Simulation summary

r2SCAN+rVV10 gives initially bare Ir(100), after adsorbing 13.6 Br per nm² (1.18 nm² cell) (remark: a rebuilt layer, which a real surface needn't reach; from a provisional projection) a mean ICOHP of the intact Ir–Ir back bonds before modification, for surface Ir bonded to 1 Br of the added atoms of -1.61 eV and a post-modification mean ICOHP of surviving Ir-Ir back bonds at surface Ir bonded to 1 added Br of -1.60 eV.